the aqueous-phase reaction ScF$_{2}$(H$_{2}$O)-NHSc(OH)$_{2}$(H$_{2}$O) + H$_{2}$O$_{2}$ breaking the Sc-N bond but not the O-O bond of H$_{2}$O$_{2}$ (cluster model of ScN) (3 additional explicit waters, etchant concentration 1 mol L⁻¹, via initial coordination of the entering ligand to the metal, not the lowest route located) was studied in PBE0-D3(BJ)/SMD//B3LYP-D4 (remark: this method missed its lab check; the metal has fewer neighbors than in many solids, so may react far more easily than its film; the metal may hold too few waters; ωB97M-V's barriers on metals are below measured ones; forms with a further bridge, which can be much lower, were left out), where its Gibbs energy barrier at 25 °C (largest rise from the reactants or any minimum reached first) equals 58.0 kJ/mol.